First-principles data

Compound; Symmetry; Theory; ΔE_RPA (rock salt − this phase) [meV atom⁻¹]
wurtzite InAs; P63mc; the RPA on a second structure type (on r²SCAN's orbitals); 201
wurtzite lithium bromide; -; the RPA on a second structure type (on r²SCAN's orbitals); 3
InN; F-43m; the RPA on a second structure type (on r²SCAN's orbitals); 136
2H-gallium monoarsenide; -; the RPA on a second structure type (on r²SCAN's orbitals); 392